With r2SCAN meta-GGA, we obtain for LaBi2O4I (space group P4/mmm, #123) a magnetization M of 0.0 μB per atom.